[r2SCAN+rVV10] Ag3As2 in Pbcm: ρ_calc = 8.16 g cm⁻³, ΔE vs. competing phases = 24 meV per atom, cohesive energy per atom = 3.10 eV per atom, DOS at the Fermi level = 0.18 per eV per atom
[r2SCAN+rVV10] PtCuGe2 in Pnnm: ρ_calc = 10.49 g cm⁻³, ΔE vs. competing phases = 38 meV per atom, cohesive energy per atom = 4.81 eV per atom, DOS at the Fermi level = 0.32 per eV per atom
[PBEsol] TiU in Pmma: ρ_calc = 13.66 g cm⁻³, ΔE vs. competing phases = 15 meV per atom, DOS at the Fermi level = 1.48 per eV per atom
[r2SCAN+rVV10] TiNdTe3 in C2/m: ρ_calc = 6.61 g cm⁻³, ΔE vs. competing phases = 19 meV per atom, DOS at the Fermi level = 0.24 per eV per atom
[r2SCAN] Ca2Sb2O7 in P3_121: ρ_calc = 5.19 g cm⁻³, ΔE vs. competing phases = 5 meV per atom, cohesive energy per atom = 5.00 eV per atom
[r2SCAN] ScAg2Sn in P63/mmc: ρ_calc = 7.71 g cm⁻³, ΔE vs. competing phases = 128 meV per atom, cohesive energy per atom = 3.50 eV per atom, DOS at the Fermi level = 0.51 per eV per atom
[r2SCAN] Zn3CuIr in Cmmm: ρ_calc = 11.40 g cm⁻³, ΔE vs. competing phases = 39 meV per atom, cohesive energy per atom = 3.29 eV per atom, DOS at the Fermi level = 0.33 per eV per atom
[r2SCAN+rVV10] In3P in Cmc2_1, spin-unpolarized: ρ_calc = 5.90 g cm⁻³, cohesive energy per atom = 3.00 eV per atom, DOS at the Fermi level = 0.255 per eV per atom
[r2SCAN+rVV10] BiSc2O5 in P21/c: ρ_calc = 6.27 g cm⁻³, ΔE vs. competing phases = 26 meV per atom, cohesive energy per atom = 6.01 eV per atom
[r2SCAN+rVV10] PbSr2BaO in P4/mmm: ρ_calc = 6.12 g cm⁻³, ΔE vs. competing phases = 27 meV per atom, cohesive energy per atom = 4.07 eV per atom, DOS at the Fermi level = 0.02 per eV per atom
[r2SCAN] AlCdRuTcSc4 in P4/mmm: ρ_calc = 5.80 g cm⁻³, ΔE vs. competing phases = 22 meV per atom, cohesive energy per atom = 4.63 eV per atom, DOS at the Fermi level = 0.60 per eV per atom
[r2SCAN] Cu3Co2 in R-3m: ρ_calc = 9.19 g cm⁻³, ΔE vs. competing phases = 58 meV per atom, cohesive energy per atom = 4.17 eV per atom, DOS at the Fermi level = 0.43 per eV per atom
[r2SCAN+U] TaTiO3 in Pmmn: ρ_calc = 8.01 g cm⁻³, ΔE vs. competing phases = 96 meV per atom
[r2SCAN] Sn3Fe13 in Pm-3m: ρ_calc = 8.41 g cm⁻³, ΔE vs. competing phases = 66 meV per atom, cohesive energy per atom = 4.34 eV per atom, DOS at the Fermi level = 0.49 per eV per atom
[r2SCAN] Mn2Co4GeSi in P4/mmm: ρ_calc = 8.29 g cm⁻³, ΔE vs. competing phases = 2 meV per atom, cohesive energy per atom = 4.62 eV per atom, DOS at the Fermi level = 0.28 per eV per atom
[r2SCAN] VTa2N5 in Pnma: ρ_calc = 9.07 g cm⁻³, ΔE vs. competing phases = 209 meV per atom, cohesive energy per atom = 6.55 eV per atom